formula; functional; result
adsorbed MoO2(NH2)Cl2 on β-phase Mo2N(001) with a mixed Mo–N termination; rev-vdW-DF2; "N-H bond length within the adsorbate 1.02 Å; longest Mo-O bond length within the adsorbate 1.92 Å"
Ti(NH2)I4 on the mixed nitrogen/titanium-terminated TiN (100) surface; rev-vdW-DF2; N-H bond length within the adsorbate 1.03 Å
Hf(NH)Br2 on the mixed hafnium/nitrogen-terminated HfN (100) surface; rev-vdW-DF2; N-H bond length within the adsorbate 1.02 Å